barium yttrium manganese oxide BaYMnO4 (Pnma); r2SCAN; magnetization M 0.00 μB/atom
CuAu-ordered InGaP2; GFN1-xTB (tight binding); VRH shear modulus G 32.27 GPa; E_VRH 84.27 GPa; elastic modulus C11 120.8 GPa; elastic modulus C12 38.39 GPa; elastic modulus C13 57.20 GPa; elastic modulus C33 102.8 GPa
CdMgSTe (R3m); PBEsol; E_form -0.78 eV per atom
Na4SSe (Amm2); PBE; E_form -0.97 eV per atom